[r2SCAN] SiC (space group P6₃mc), chlorine on the carbon sublattice at the C core of a basal 30° Shockley partial, 4H polytype, Burgers vector 1/3⟨1-100⟩, line along ⟨11-20⟩, glide plane (0001), core structure: glide set, with its core atoms paired along the line, one defect per 12.3 Å of line: distance from Cl to its nearest atom (in the bulk, charge +3) = 2.28 Å, Löwdin charge of Cl (in the bulk, charge +3) = 0.12 e
[rev-vdW-DF2] BH₂ adsorbed on Mo(321) already carrying 7.2 Br adatoms per square nanometre, supercell area of 1.11 nm² (remark: this method missed its lab check on clean surfaces): formation energy (against BH3(g) and H2(g)) = -2.17 eV, change in adsorption energy from the clean surface (positive if weaker) = 0.58 eV
[r2SCAN] Ru (space group P6₃/mmc), ordered alloy formed by replacing 1 out of every 16 Ru atoms with Sc, electrically neutral P6̄m2 cell of Ru₁₅Sc, tensile test along [0001], fully relaxed apart from the imposed strain (remark: run without spin, though a magnetic state lies lower at the highest stress): transverse strain (perpendicular to the load and to [2-1-10], at 15% tensile strain) = -2.8 %, transverse strain (perpendicular to the load and to [2-1-10], at 17.5% tensile strain) = -3.2 %
[r2SCAN+rVV10] polar orthorhombic (Pca21) Hf0.5Zr0.5O2 with Sr on 6.25% of the cation sites and compensating vacancies on 3.12% of the O sites, (001) film at -2% biaxial strain, one quasi-random Hf15Zr15Sr2O62 cell, uniform polarization reversal with oxygen crossing the cation planes, through Pbcm (remark: not checked against measurements): switching barrier = 118.1 meV per formula unit, energy of the reversed state relative to the start, with the dopants left in place = 0.2 meV per formula unit, spontaneous polarization (half the charge switched along c) = 60.7 μC/cm²
[LAK on r2SCAN geometries] amorphous In-Ga-Zn oxide (In:Ga:Zn = 2:1:2), O atom (bonded to 1 In and 3 Zn at 1.96 to 2.16 Å), defect-free, quenched sample 6 (remark: such values missed their lab check; a learned potential made the glass): quadrupole coupling C_Q of ¹⁷O = 2.99 MHz
[PBEsol] individual Au atom on the (111) surface of Rh (remark: the same calculation in r2SCAN+rVV10 missed its lab check on barriers): hopping diffusion barrier in the easiest direction = 0.139 eV
[binary-encounter-Bethe (BEB) theory on G0W0 levels//ωB97X-D3(BJ)] gaseous ScCl3, name: scandium trichloride (remark: not checked against measurements): total electron-impact ionization cross section at 100 eV = 13.0 Å², total electron-impact ionization cross section at 200 eV = 10.1 Å², total electron-impact ionization cross section at 500 eV = 5.80 Å², total electron-impact ionization cross section at 1000 eV = 3.48 Å²
[HISS] interstitial H near the interface of SiO2 on Si(001), 0.6 Å into the amorphous SiO2 from interface 1, bonded to 2 Si at charge +1, bonded to 1 Si at charge -1 (remark: one site in one model; a metastable level in HSE06; its rebonding leaves an atom further out short of a bond; the same calculation in HSE06 missed its lab check): transition level above valence band of Si (0/-1) = 1.10 eV
[ωB97M-V/SMD//B3LYP-D4 with no outer waters] the aqueous conversion of [Mn(SO4)(OH)(H2O)4]⁻ (distorted octahedral, sextet, ligand bound by 1 sulfuryl O) to [Mn(SO4)(OH)(H2O)2]⁻ (tetrahedral, sextet, ligand bound by 1 sulfuryl O), balanced by liquid water; ligand, in any protonation state: sulfate (remark: not checked against measurements): standard Gibbs energy change at 25 °C = 1.4 kJ/mol
[HSE06 on r2SCAN geometries] initially bare amorphous InGaZnO4, then modified (added HCl: 6.0 per nm²), recoil ejection of ZnCl from the surface, kick along the outward normal to the group ZnCl as a whole, which has 1 Zn-O and 2 Zn-Cl bonds to the surface and whose Zn lies 1.76 Å below the highest atom, 1.16 nm² cell at 0 K (remark: not checked against measurements; a learned potential made the glass): frozen-atom removal energy (to take neutral ZnCl far away with every atom frozen) = 6.28 eV
[r2SCAN molecular dynamics] β-Si₃N₄(0001), bare and reconstructed, one impact of a neutral 35 eV Ar atom, normal impact, 0.1 Å off the highest Si site, straight-line path 0.10 Å from an Si 0.6 Å beneath the top and 1.66 Å from an N at the top, slab temperature 0 K, depth zero at the host's top atom, positive beneath and negative above it (remark: one trajectory, not a mean): gain in potential energy (at 50.3 fs) = 21.91 eV, gain in potential energy (at 70.6 fs) = 21.67 eV, gain in potential energy (at 90.8 fs) = 18.68 eV, gain in potential energy (at 110 fs) = 14.46 eV, gain in potential energy (at 151.1 fs) = 11.65 eV, gain in potential energy (at 276.4 fs) = 6.78 eV
[harmonic transition-state theory on r2SCAN+rVV10//rev-vdW-DF2] the reaction SiH4* + I* → SiH3* + HI* on Si-terminated Mo3Si(110) precovered with 5.9 I per nm², 1.35 nm² cell (remark: the same calculation in rev-vdW-DF2 missed its lab check on clean surfaces' barriers; an adsorbed state may be short-lived): log10 of the backward rate constant in s⁻¹ (300 °C, per site at unit coverages) = 4.5